DFT results

| Crystal | Space group | System | Theory | a [angstrom] | Cell length b [angstrom] | Cell parameter along the c axis [angstrom] | Calculated density [g/cm3] | Mean distance to the closest neighbouring atom [angstrom] | d_min(P–first shell) [angstrom] |
|---|---|---|---|---|---|---|---|---|---|
| GaAl3P2As2 | No. 6 | uniaxial strain ε = +0.8% along [001] | PBEsol | 6.822 | 3.928 | 6.875 | 3.472 | 2.394 | 2.375 |